Simulation summary

At the rev-vdW-DF2 level, the band of the bend of OH bonded to Hf (mixed with the torsion of OH bonded to Si; one mode per cell) at the reacting site after the step O-HfCl3* + H2O → O-HfCl2(OH)* + HCl (earlier: HfCl4 binds at O-H and loses Cl as HCl) on (101)-oriented alpha-cristobalite SiO₂ with 4.9 Q3 Si-OH surface sites per nm² (1.6 nm² cell) (remark: not checked against measurements; the product may have lower forms; less sure, as it couples to atoms that were held) shows an infrared band strength per cell for out-of-plane polarisation of 21 km/mol.